Calculated properties

Task: estimate the DFT (r2SCAN) result for Si (Fd-3m) substitutionally doped with 1.5×10²¹ cm⁻³ Te (3.12 at.%) (periodic neutral impurities, r2SCAN lattice of the undoped host, spin-orbit coupling neglected) (remark: not checked against measurements).
Answer: Fermi level above the conduction band edge (undoped host with as many electrons in rigid bands) 0.520 eV and density of states at the Fermi level (undoped host with as many electrons in rigid bands) 1e+22 per eV per cm³

Q: What does DFT (r2SCAN) give for O-doped GaN (P63mc, 6.25% of N sites substituted, 2.7×10²¹ cm⁻³) (periodic neutral impurities, r2SCAN lattice of the undoped host, spin-orbit coupling neglected) (remark: not checked against measurements; the Fermi level is uncertain)?
A: The Fermi level above the conduction band edge is 1.831 eV.

Q: What does LAK on r2SCAN geometries give for 3C-SiC (space group F-43m) doped with 3.0×10²¹ cm⁻³ Sb occupying 6.25% of the Si sites (periodic neutral impurities, r2SCAN lattice of the undoped host, spin-orbit coupling neglected) (remark: not checked against measurements)?
A: The Fermi level above the conduction band edge (undoped host with as many electrons in jellium) is 0.952 eV.

Task: estimate the LAK on r2SCAN geometries result for Si (Fd-3m) doped with 0.463 at.% substitutional Bi (2.3×10²⁰ cm⁻³) (periodic neutral impurities, r2SCAN lattice of the undoped host, spin-orbit coupling neglected) (remark: not checked against measurements).
Answer: Fermi level above the conduction band edge 0.119 eV

Task: estimate the TASK on r2SCAN geometries result for the R3m phase of InGaZnO4 with hafnium impurities occupying 6.25% of the indium lattice sites (7.7×10²⁰ per cm³) (crystal with Ga and Zn in separate layers, periodic array of neutral dopants, at the undoped r2SCAN lattice, site symmetry 3m, no spin-orbit coupling) (remark: not checked against measurements; another form is close in energy, and other methods may prefer it).
Answer: Fermi level above the conduction band edge 0.902 eV

Task: estimate the TASK on r2SCAN geometries result for Si-doped ZnO (P63mc, 2.78% of Zn sites substituted, 1.2×10²¹ cm⁻³) (periodic neutral impurities, r2SCAN lattice of the undoped host, spin-orbit coupling neglected) (remark: not checked against measurements).
Answer: Fermi level above the conduction band edge (undoped host with as many electrons in jellium) 1.641 eV

Q: What does TASK on r2SCAN geometries give for In2O3 (Ia-3) at a substitutional Si doping level of 1.9×10²¹/cm³ (6.25% of In positions) (ordered neutral dopants, site CN = 6 (O neighbors), undoped-host lattice (r2SCAN), site sym. -3, w/o SOC) (remark: not checked against measurements; another form is close in energy, and other methods may prefer it)?
A: The Fermi level above the conduction band edge (undoped host with as many electrons in rigid bands) is 1.593 eV and the density of states at the Fermi level (undoped host with as many electrons in rigid bands) is 2.4e+21 per eV per cm³.

Q: What does TASK on r2SCAN geometries give for Si (Fd-3m) doped with 0.463 at.% substitutional Sb (2.3×10²⁰ cm⁻³) (periodic neutral impurities, r2SCAN lattice of the undoped host, spin-orbit coupling neglected) (remark: not checked against measurements)?
A: The Fermi level above the conduction band edge is 0.122 eV.

Task: estimate the DFT (r2SCAN) result for zinc-blende SiC (3C, F-43m) containing 7.6×10²⁰ P atoms/cm³ in place of 1.56% of the C atoms (periodic neutral impurities, r2SCAN lattice of the undoped host, spin-orbit coupling neglected) (remark: not checked against measurements).
Answer: Fermi level above the conduction band edge (undoped host with as many electrons in jellium) 0.422 eV

Q: What does LAK on r2SCAN geometries give for zinc-blende SiC (3C, F-43m) containing 7.6×10²⁰ Bi atoms/cm³ in place of 1.56% of the Si atoms (periodic neutral impurities, r2SCAN lattice of the undoped host, spin-orbit coupling neglected) (remark: not checked against measurements)?
A: The Fermi level above the conduction band edge (undoped host with as many electrons in jellium) is 0.411 eV.

Task: estimate the LAK on r2SCAN geometries result for Si (Fd-3m) doped with 1.85 at.% substitutional Sb (9.2×10²⁰ cm⁻³) (periodic neutral impurities, r2SCAN lattice of the undoped host, spin-orbit coupling neglected) (remark: not checked against measurements).
Answer: Fermi level above the conduction band edge (undoped host with as many electrons in jellium) 0.255 eV

Q: What does DFT (r2SCAN) give for Si-substituted InGaZnO4 (R3m, 11.1% of the Ga sublattice, 1.4×10²¹ cm⁻³) (crystalline, Ga and Zn in distinct layers, ordered neutral dopants, lattice constants fixed at pristine r2SCAN values, SOC neglected) (remark: not checked against measurements)?
A: The Fermi level above the conduction band edge is 1.328 eV.

Q: What does TASK on r2SCAN geometries give for the R3m phase of InGaZnO4 with aluminum impurities occupying 4% of the zinc lattice sites (4.9×10²⁰ per cm³) (crystalline, Ga and Zn in distinct layers, ordered neutral dopants, lattice constants fixed at pristine r2SCAN values, SOC neglected) (remark: not checked against measurements)?
A: The Fermi level above the conduction band edge (undoped host with as many electrons in rigid bands) is 0.714 eV and the density of states at the Fermi level (undoped host with as many electrons in rigid bands) is 1.2e+21 per eV per cm³.

Task: estimate the HSE06 on r2SCAN geometries result for ZnO (P63mc) with F on 6.25% of the O sites (2.6×10²¹ cm⁻³) (periodic array of neutral dopants, at the undoped r2SCAN lattice, no spin-orbit coupling) (remark: not checked against measurements).
Answer: Fermi level above the conduction band edge 1.795 eV

Task: estimate the LAK on r2SCAN geometries result for Zr-substituted InGaZnO4 (R3m, 25% of the In sublattice, 3.1×10²¹ cm⁻³) (crystalline, Ga and Zn in distinct layers, ordered neutral dopants, lattice constants fixed at pristine r2SCAN values, SOC neglected) (remark: not checked against measurements).
Answer: Fermi level above the conduction band edge (undoped host with as many electrons in jellium) 1.961 eV

Task: estimate the TASK on r2SCAN geometries result for InP (F-43m) with Se on 3.7% of the P sites (7.3×10²⁰ cm⁻³) (periodic array of neutral dopants, at the undoped r2SCAN+rVV10 lattice, no spin-orbit coupling) (remark: not checked against measurements; the sampled k-points may miss some valleys).
Answer: Fermi level above the conduction band edge (undoped host with as many electrons in jellium) 0.760 eV

Task: estimate the LAK on r2SCAN geometries result for SiGe (F-43m) with Sb on 3.12% of the Si sites (7.3×10²⁰ cm⁻³) (ordered alloy, periodic array of neutral dopants, at the undoped r2SCAN lattice, no spin-orbit coupling) (remark: not checked against measurements).
Answer: Fermi level above the conduction band edge (undoped host with as many electrons in jellium) 0.226 eV

Q: What does LAK on r2SCAN geometries give for In2O3 (Ia-3) with Ta on 3.12% of the In sites (9.5×10²⁰ cm⁻³) (periodic array of neutral dopants, site beside 6 O, at the undoped r2SCAN lattice, site symmetry 2, no spin-orbit coupling) (remark: not checked against measurements; another form is close in energy, and other methods may prefer it)?
A: The Fermi level above the conduction band edge (undoped host with as many electrons in rigid bands) is 1.654 eV and the density of states at the Fermi level (undoped host with as many electrons in rigid bands) is 2.4e+21 per eV per cm³.

Q: What does HSE06 on r2SCAN geometries give for β-Ga2O3 (C2/m) with Si on 4.17% of the Ga sites (1.6×10²¹ cm⁻³) (periodic array of neutral dopants, site beside 4 O, at the undoped r2SCAN lattice, site symmetry m, no spin-orbit coupling) (remark: not checked against measurements)?
A: The Fermi level above the conduction band edge is 1.414 eV.

Q: What does DFT (r2SCAN) give for ZnO (P63mc) with Mo on 2.78% of the Zn sites (1.2×10²¹ cm⁻³) (periodic array of neutral dopants, at the undoped r2SCAN lattice, site symmetry 3m, no spin-orbit coupling) (remark: not checked against measurements)?
A: The Fermi level above the conduction band edge (undoped host with as many electrons in rigid bands) is 1.677 eV and the density of states at the Fermi level (undoped host with as many electrons in rigid bands) is 3.1e+21 per eV per cm³.

Task: estimate the TASK on r2SCAN geometries result for InP (F-43m) with Se replacing 3.12% of the P atoms (6.1×10²⁰ cm⁻³) (without spin-orbit coupling, r2SCAN+rVV10 cell size and shape kept as before doping, periodically spaced neutral dopants) (remark: not checked against measurements; the sampled k-points may miss some valleys).
Answer: Fermi level above the conduction band edge 0.765 eV

Task: estimate the DFT (r2SCAN) result for O-doped GaN (P63mc, 2.78% of N sites substituted, 1.2×10²¹ cm⁻³) (periodic neutral impurities, r2SCAN lattice of the undoped host, spin-orbit coupling neglected) (remark: not checked against measurements).
Answer: Fermi level above the conduction band edge (undoped host with as many electrons in rigid bands) 1.338 eV and density of states at the Fermi level (undoped host with as many electrons in rigid bands) 2e+21 per eV per cm³

Q: What does LAK on r2SCAN geometries give for P-4m2 Si3Ge with 2.08% of the Ge atoms replaced by P (2.5×10²⁰ cm⁻³) (long-range-ordered alloy, regularly spaced neutral dopants, constrained to the pristine r2SCAN cell, no SO coupling) (remark: not checked against measurements)?
A: The Fermi level above the conduction band edge (undoped host with as many electrons in rigid bands) is 0.226 eV and the density of states at the Fermi level (undoped host with as many electrons in rigid bands) is 2.7e+21 per eV per cm³.

Q: What does TASK on r2SCAN geometries give for InAs (F-43m) with S on 3.7% of the As sites (6.6×10²⁰ cm⁻³) (periodic array of neutral dopants, at the undoped r2SCAN+rVV10 lattice, no spin-orbit coupling) (remark: not checked against measurements; the sampled k-points may miss some valleys)?
A: The Fermi level above the conduction band edge (undoped host with as many electrons in jellium) is 1.288 eV.